CoSbS in P213, (001)-oriented surface, 5.8 Å thick / LAK (remark: doubtful: it includes the strain energy of another functional's geometry) / specific surface energy: 0.79 J/m2